r2SCAN predicts that monoclinic La$_{2}$Mn$_{2}$CGe$_{2}$ in C2/m (remark: without LO-TO splitting) has a highest zone-center phonon of 769 cm-1.
WC predicts that the (11-20) surface of CaLaPd4Ga2 in P-6m2 (8.7 Å film) has a density of states within about 0.2 eV of the Fermi level of 0.567 states/eV per atom.
WC gives tetragonal Pb$_{4}$MgSe$_{4}$S in I4 a calculated band gap of 0.96 eV.
optB88-vdW predicts that tungsten incorporated on the molybdenum sublattice (W$_{Mo}$) (next to 4 Mo, 1 Ta and 3 Ti) in orthorhombic Ti$_{3}$TaMo$_{8}$ in Immm (on 1 of 24 sublattice sites) (remark: doubtful: it includes the strain energy of another functional's geometry) has a substitution energy of 0.12 eV.
HSE12s predicts that gold incorporated on the silver sublattice (Au$_{Ag}$) in tetragonal HfPd$_{6}$Ag in P4/mmm (on 1 of 4 sublattice sites) has a density of states within about 0.4 eV of the Fermi level of 0.466 states/eV per atom.
LDA gives a (11-20)-oriented surface of trigonal MoRhCo$_{2}$ in P3m1 (8.0 Å thick) a density of states within about 0.2 eV of the Fermi level of 1.426 states/eV per atom, a spin polarisation near the Fermi level of -28.13 % and a largest spin moment on one atom of 1.866 μB.
HSE06 gives tin incorporated on the phosphorus sublattice (Sn$_{P}$) in tetragonal ordered AlP$_{0.25}$As$_{0.75}$ in P-4m2 (on 1 of 4 sublattice sites) (remark: doubtful: a missing or small moment may come from starting with too little spin, or none) a calculated widest gap near the Fermi level of 1.188 eV and a calculated gap between filled and empty levels of 0.000 eV.
PBEsol predicts that a neutral molybdenum vacancy (V$_{Mo}$) (site 1 of 2) in hexagonal BaMo$_{6}$Te$_{6}$ in P-6 (26-atom simulation cell, with respect to the elemental phases) has a formation energy of 2.37 eV.